Calculated properties

* orthorhombic Hf1 O6 Sn2 Zr1 (No. 25): DFT (r2SCAN) volumetric mass density 7.036 g/cm³, mean nearest-neighbour (NN) spacing 2.091 Å, unit-cell parameter a 4.075 Å, unit-cell edge length b 8.155 Å, c lattice constant 4.283 Å, mean distance between the tin site and the 4 closest atoms 2.435 Å
* tetragonal Co3 Fe1 Mn1 Pd3 (No. 99): AM05 magnetic moment per atom 1.50 μB/atom
* orthorhombic Au1 Pd1 Ti2 (No. 25), uniaxial [001] strain of +1.5%: DFT (PBE) computed bandgap 0.00 eV
* orthorhombic Cu1 In1 O1 (No. 67): DFT (PBEsol) unit-cell parameter a 5.923 Å, unit-cell edge length b 8.527 Å, volumetric mass density 6.410 g/cm³, mean nearest-neighbour (NN) spacing 1.988 Å
* orthorhombic As2 Ga3 In1 P2 (No. 25): DFT (PBEsol) effective mass of electrons 0.05 m_e
* Ta2AgCu3 (P3m1): SevenNet-0 (machine-learned potential) bulk modulus K 132 GPa
* rhombohedral Hf1 O6 Sr1 Ti2 (No. 155): DFT (PBEsol) volumetric mass density 6.647 g/cm³, mean nearest-neighbour (NN) spacing 2.010 Å, unit-cell parameter a 5.547 Å, c lattice constant 12.88 Å, mean distance between the titanium site and the 6 closest atoms 2.016 Å
* zinc-blende aluminum phosphide (No. 216), biaxially strained by -1.6% in the (111) plane: DFT (PBE) directionally averaged hole effective mass (harmonic mean) 0.358 m_e, E$_{strain}$ 6.412 meV atom⁻¹, average in-plane stress (tensile positive) -3.091 GPa
* rhombohedral F6 Li1 Pt1 (No. 148), uniaxial [0001] strain of -0.5%: DFT (PBE) atomic volume 13.2 Å^3/atom
* rhombohedral Ge1 Sc2 Se2 Te2 (No. 166): SevenNet-l3i5 (machine-learned potential) bulk modulus K 14 GPa
* rhombohedral S1 Se1 Sn2 (No. 166): DFT (PBE) atomic volume 26.3 Å^3/atom
* hexagonal Al1 Sb1 Ti6 (No. 187), at p = 7.5 GPa: rSCAN atomic volume 16.2 Å^3/atom
* trigonal Ge1 Sn2 Te3 (No. 164), biaxially strained by +1% in the (0001) plane: MS2 (remark: doubtful) E$_{strain}$ 1.111 meV atom⁻¹
* trigonal C5 Si7 (No. 156): DFT (PBEsol) unit-cell parameter a 3.124 Å, c lattice constant 16.57 Å, volumetric mass density 3.043 g/cm³, mean nearest-neighbour (NN) spacing 1.853 Å, smallest first-neighbour distance of silicon 1.880 Å, longest Si bond length in the first coordination shell 1.924 Å
* ZrBr3 (P63/mcm), +0.8% biaxial strain in the (11-20) plane: r²SCAN+D3(BJ) E$_{strain}$ 0.552 meV atom⁻¹, average in-plane stress (tensile positive) 0.430 GPa
* rhombohedral Mg1 O7 Zn6 (No. 160), biaxially strained by +3% in the (0001) plane: SevenNet-0+D3(BJ) (machine-learned potential) E$_{strain}$ 15.28 meV atom⁻¹, average in-plane stress (tensile positive) 6.621 GPa
* SnZr2MoS8 (P3m1): optB88-vdW density of electronic states g(E) within roughly 0.4 eV on either side of the Fermi level 0.273 states/eV per atom
* rhombohedral Au1 In1 S1 Se1 (No. 160), at p = 4 GPa: DFT (PBE) volume strain ε$_{V}$ -4.715 %
* orthorhombic Fe1 Mn2 Ni12 Pt1 (No. 47), biaxially strained by +2% in the (010) plane: DFT (PBEsol) magnetic moment per atom 1.06 μB/atom
* ScTeCl, sheet, +1% biaxial strain in its plane: HSEsol (remark: doubtful) ionisation energy 5.04 eV
* HfZr2TiO8 (Pm): PBE+U computed direct band gap 3.802 eV
* β-gallium nitride, biaxially strained by -2.4% in the (001) plane: HSE06@PBE computed bandgap 3.12 eV; vs lab value: unstrained GaN (zincblende, F-43m): band gap = 3.3 eV (extrapolated to 0 K)
* tetragonal Al11 Ta2 Ti3 (No. 99), uniaxial [100] strain of +1.2%: EAM (force field) E$_{strain}$ -0.112 meV atom⁻¹, uniaxial stress (tension positive) -0.153 GPa
* Mo2TiN3 (P-6m2): DFT (PBEsol) softest optical mode frequency at q = 0 (negative if unstable) 156.3 cm^-1